First-principles data

gaseous RhCl2Br⁻, anion of: bromodichlororhodium by ωB97M-V//ωB97X-D3(BJ) (remark: a ground state's spin is unsure) => 2S+1 (ground state) 4
gaseous PtO by ωB97M-V//PBE0-D3(BJ) => 2S+1 of the ground state 3
gaseous MoI4⁻, anion of: molybdenum tetraiodide by ωB97M-V//ωB97X-D3(BJ) => 2S+1 (ground state) 4
gaseous IrCl3(NH2)⁺, cation of: amidotrichloroiridium by ωB97M-V//ωB97X-D3(BJ) => 2S+1 (ground state) 1